Computed values

Compound	Space group	System	Theory	Result
MnP-type NiSi	Pnma	-1% biaxial strain in the (100) plane	r²SCAN	longest distance from Si to its first shell of neighbours 2.633 Å; strain normal to the (100) plane 0.788 %
Si4GeSn3	Cmm2	+1.5% biaxial strain in the (001) plane	r²SCAN	longest distance from Si to its first shell of neighbours 2.603 Å; strain normal to the (001) plane -1.216 %
SnSi4Ge2C	Pm	+2% biaxial strain in the (001) plane	r²SCAN	longest distance from Si to its first shell of neighbours 2.568 Å; strain normal to the (001) plane -0.861 %
PdNi3Si4	Amm2	-1% biaxial strain in the (100) plane	r²SCAN	longest distance from Si to its first shell of neighbours 2.864 Å; strain normal to the (100) plane 1.258 %
SiO2	Ibam	-3.6% biaxial strain in the (010) plane	r²SCAN	longest distance from Si to its first shell of neighbours 1.625 Å; strain normal to the (010) plane 1.570 %
wurtz-stannite Ag2CdSiS4	-	-1.2% biaxial strain in the (010) plane	r²SCAN	longest distance from Si to its first shell of neighbours 2.141 Å; strain normal to the (010) plane 1.476 %
Cu2SiS3	Imm2	-0.75% biaxial strain in the (010) plane	HSE06	longest distance from Si to its first shell of neighbours 2.250 Å; strain normal to the (010) plane 0.532 %
MnP-type PtSi	-	-2% uniaxial strain along [001]	r²SCAN	longest distance from Si to its first shell of neighbours 2.874 Å; mean transverse strain 0.718 %